Simulation summary

| formula | symmetry | system | functional | result |
|---|---|---|---|---|
| Ca2Ti2As2OCl2 | I4/mmm | (001) plane strained biaxially by +1.5%, remaining dimensions unchanged | hybrid DFT (HSE06) | calculated E_gap 0.0 eV |
| Y3Tl | Pm-3m | (111)-plane biaxial strain: +1.5% | OFR2 | DOS within ~0.2 eV of E_F 1.530 states/eV per atom; average electron speed at the Fermi level 2.162 10⁵ m/s; strain energy 3.684 meV atom⁻¹; average in-plane stress (tensile positive) 1.404 GPa |
| Ru6Ge2Si | P-62m | - | PBEsol+DMFT | maximum PM-phase persistent d-shell moment 0.214 μ_B; maximum equal-time d-shell moment 1.549 μ_B; mass enhancement m*/m 1.246 |
| Tl5CuO2Te | P4/mmm | - | WC | DOS within ~0.2 eV of E_F 0.316 states/eV per atom |